compound  theory  remark  result
hexagonal Ti2AlC(0001)/δ-NbN(100) stack  r²SCAN+rVV10  -  work of separation per unit area 3.60 J/m^2; minimum interfacial distance 2.12 Å; contact potential 1.57 eV
orthorhombic LaScO3(100)/cubic Mg2Ge(110) stack  r²SCAN+rVV10  -  work of separation per unit area 1.06 J/m^2; minimum interfacial distance 2.00 Å; interface dipole barrier -1.46 eV
cubic CoSi(111)/rhombohedral Pt3Te4(0001) stack  r²SCAN+rVV10  -  work of separation per unit area 1.69 J/m^2; minimum interfacial distance 2.45 Å; contact potential 0.195 eV
R3m InSe(0001) on P63/mmc MoTe2(0001)  r²SCAN+rVV10  -  work of separation per unit area 0.243 J/m^2; minimum interfacial distance 3.73 Å; interface dipole barrier 0.101 eV
Fm-3m KBr(110) on R-3c Al2O3(01-12)  r²SCAN+rVV10  -  work of separation per unit area 0.480 J/m^2; minimum interfacial distance 2.56 Å; interface dipole barrier -0.954 eV
hexagonal Sr(10-11)/β-Mo2N(100) stack  r²SCAN+rVV10  -  work of separation per unit area 1.75 J/m^2; minimum interfacial distance 2.63 Å; contact potential -1.43 eV
cubic Laves phase PrPt2(111)/tetragonal CoPt(101) stack  r²SCAN+rVV10  -  work of separation per unit area 3.37 J/m^2; minimum interfacial distance 2.61 Å; contact potential -1.02 eV
orthorhombic CaCl2(010)/tetragonal Ba3SiO5(112) stack  r²SCAN+rVV10  -  work of separation per unit area 0.671 J/m^2; minimum interfacial distance 2.20 Å; interface dipole barrier 2.81 eV
cubic SrPd2(111)/cubic ScPd3(111) stack  r²SCAN+rVV10  -  work of separation per unit area 2.51 J/m^2; minimum interfacial distance 2.71 Å; contact potential -1.66 eV
Fm-3m Au(110) on P-4m2 Ga2AsP(100) [zincblende (110)]  r²SCAN+rVV10  this method failed a lab check: work of separation  work of separation per unit area 1.55 J/m^2
γ′-Cu3Al(100)/orthorhombic NiSi(001) stack  r²SCAN+rVV10  -  work of separation per unit area 2.89 J/m^2; minimum interfacial distance 2.23 Å; contact potential 0.336 eV
monoclinic ScNbO4(010)/rhombohedral KLaTe2(10-14) stack  r²SCAN+rVV10  -  work of separation per unit area 1.01 J/m^2; minimum interfacial distance 2.57 Å; interface dipole barrier -0.275 eV
cubic GeTe(110)/spinel Mg2GeO4(110) stack  r²SCAN+rVV10  -  work of separation per unit area 1.49 J/m^2; minimum interfacial distance 1.84 Å; interface dipole barrier -0.137 eV
Fm-3m Pt(100) on Fm-3m ScS(100)  r²SCAN+rVV10  -  work of separation per unit area 3.32 J/m^2; minimum interfacial distance 2.49 Å; contact potential 3.14 eV
TiSi2-type RuAl2(111)/hexagonal BN(0001) stack, lattice match 2  r²SCAN+rVV10  -  work of separation per unit area 0.353 J/m^2; minimum interfacial distance 3.09 Å; interface dipole barrier 0.865 eV
L12 ThRh3(110)/hcp Os(0001) stack  r²SCAN+rVV10  -  work of separation per unit area 4.73 J/m^2; minimum interfacial distance 2.52 Å; contact potential -1.21 eV
hexagonal Tm(0001)/cubic InP(110) stack  r²SCAN+rVV10  this method failed a lab check: work of separation  work of separation per unit area 2.48 J/m^2
hexagonal Ni3N(10-11)/hexagonal Hf3Al3C5(0001) stack  r²SCAN+rVV10  -  work of separation per unit area 4.33 J/m^2; minimum interfacial distance 2.04 Å; contact potential 1.33 eV
P63/m Si3N4(10-10) on Pnma GdScO3(001)  r²SCAN+rVV10  -  work of separation per unit area 2.37 J/m^2; minimum interfacial distance 1.65 Å; interface dipole barrier 2.19 eV
trigonal CaCd2As2(0001)/trigonal SrMg2As2(0001) stack  r²SCAN+rVV10  -  work of separation per unit area 1.50 J/m^2; minimum interfacial distance 2.76 Å; interface dipole barrier 0.638 eV
tetragonal InGaSb2(001) [zincblende (100)]/TiO2(100) (P4_2/mnm) stack, lattice match 3  r²SCAN+rVV10  -  work of separation per unit area 0.559 J/m^2; minimum interfacial distance 2.28 Å; interface dipole barrier -0.851 eV
hexagonal Hf5Al3N(10-11)/fcc Al(100) stack, lattice match 4  r²SCAN+rVV10  -  work of separation per unit area 2.93 J/m^2; minimum interfacial distance 1.92 Å; contact potential -0.418 eV
δ-NbN(100)/fcc Cu(111) stack  r²SCAN+rVV10  -  work of separation per unit area 1.96 J/m^2; minimum interfacial distance 2.58 Å; contact potential -1.71 eV
hexagonal Nb2GaC(0001)/rhombohedral Sr3P2O8(0001) stack  r²SCAN+rVV10  this method failed a lab check: work of separation  work of separation per unit area 0.452 J/m^2